compound & space group & theory & result \\
\hline
ScGa3Al2 & Cmmm & r²SCAN & volume 16.8 Å³/atom \\
tetragonal CrOF3 & P4_1, #76 & r2SCAN+U & calculated least direct gap 2.13 eV \\